Simulation summary

Task: estimate the mBJ result for Al₂HfO₆Sr (space group R32, rhombohedral) (at p = 4 GPa).
Answer: m_e* 0.85 mₑ